## α-quartz SiO2 [P3221], S on O's site next to Zr on Si's site, charge +3, spin 1/2, about C1 symmetry, nucleus: S with 1 O at 1.58 Å and 1 Si at 2.34 Å, part of the defect and with the most spin
PBEsol on HSE06 geometries results
remark: the isotropic part lacks core polarization
isotropic ³³S hyperfine coupling a: 22.6 MHz
axial ³³S hyperfine coupling b (A∥ = a + 2b): 73.4 MHz